YP5 (space group P21/m), Hf substituting for Y, 1 in 6
functional: optB88-vdW
remark: doubtful: it includes the strain energy of another functional's geometry
ΔE_sub: 1.49 eV

stannite-type Cu2ZnSiS4, substitutional antimony impurity at the sulfur site, 1 in 16
functional: HSE06
remark: doubtful: it includes the strain energy of another functional's geometry
ΔE_sub: 2.63 eV

hexagonal MoTe2, substitutional vanadium impurity at the molybdenum site, 1 in 8
functional: LDA
remark: doubtful: it includes the strain energy of another functional's geometry
ΔE_sub: -0.06 eV

Cd2SSe (space group Pmm2), substitutional tellurium impurity at the sulfur site (site 2 of 2), 1 in 6
functional: PBEsol
ΔE_sub: 0.63 eV

Ba2Pd4ZnAs3 (space group P-4m2), substitutional gold impurity at the palladium site (site 2 of 3), 1 in 16
functional: HSE06
ΔE_sub: 0.63 eV

Sc5Se4S (space group I4/m), substitutional chlorine impurity at the selenium site, 1 in 12
functional: MACE-MPA-0 (machine-learned potential)
ΔE_sub: 0.84 eV

Ga3AlSeTe5 (space group Cm), substitutional bismuth impurity at the tellurium site (site 2 of 5), 1 in 15
functional: PET-OMat-S (machine-learned potential)
ΔE_sub: 0.98 eV

beta-W-type Nb3In, substitutional tantalum impurity at the niobium site, 1 in 24
functional: PBEsol
ΔE_sub: 0.14 eV

CaNi2Ga (space group C2/m), substitutional titanium impurity at the calcium site (20-fold site), 1 in 9
functional: r²SCAN+rVV10
ΔE_sub: 1.04 eV

Al6P2As3Sb (space group Pm), S substituting for P (site 2 of 2), 1 in 8
functional: PBEsol
ΔE_sub: 0.22 eV

Th2S3-type Ti2O3, substitutional hafnium impurity at the titanium site (site 2 of 2), 1 in 16
functional: TM
remark: doubtful: it includes the strain energy of another functional's geometry
ΔE_sub: -0.59 eV

Zr2Al2Si2C5 (space group R-3m), O substituting for C (4-fold site), 1 in 15
functional: PBEsol
ΔE_sub: -2.74 eV

Si4C (space group I4_1/amd), substitutional germanium impurity at the silicon site (next to 2 C), 1 in 40
functional: r2SCAN
ΔE_sub: 0.42 eV

Ta4W5 (space group I4/mmm), substitutional vanadium impurity at the tungsten site (next to 8 W), 1 in 15
functional: r²SCAN+SOC
ΔE_sub: 0.27 eV

Sb2AsS2 (space group C2/m), substitutional palladium impurity at the sulfur site (3-fold site), 1 in 12
functional: rVV10
ΔE_sub: 1.00 eV

Ti3Mn2 (space group P4/mmm), substitutional nickel impurity at the manganese site (site 1 of 2), 1 in 16
functional: MACE-MPA-0 (machine-learned potential)
ΔE_sub: -0.42 eV